First-principles data

formula  space group  system  functional  remark  typical spacing from one nickel atom to the closest other nickel atom [Å]  typical nearest-neighbor distance from Ni to Si [Å]  typical spacing from one silicon atom to the closest other silicon atom [Å]
NiSi₂  Fm-3m, cubic  chemical (antisite) disorder, long-range order parameter S = 0.50, with 1 fully ordered and 0 fully disordered  DFT-PBEsol  a cell changed shape, which a film might not allow; not fully relaxed  2.50  2.26  2.45